B2NAs [R3m, No. 160] | DFT (PBEsol) | frequency of the lowest Γ-point optical mode (negative values denote imaginary frequencies) 221.0 cm^-1
layered LiCoO2 [R-3m], -1.5% biaxial strain in the (11-20) plane | DFT (PBEsol) | me* 1.55 m₀